First-principles data

Q: What does EAM (force field) give for tetragonal Fe₄CoPt₅ (P4/mmm, tetragonal) (-2.25% uniaxial strain along [100], other dimensions held)?
A: The strain energy per atom is 6.738 meV per atom and the applied uniaxial stress (σ > 0 for tension) is -7.557 GPa.